Simulation summary

ZnInGaSe3Te (P1), +1.2% uniaxial strain along [100] by PBEsol+D3 -> calculated energy gap 1.01 eV
ZrAgZn2 (Fm-3m) by WC -> density of states N(E) averaged over approximately E_F ± 0.2 eV 0.457 states/eV per atom, average Fermi velocity 5.017 10⁵ m/s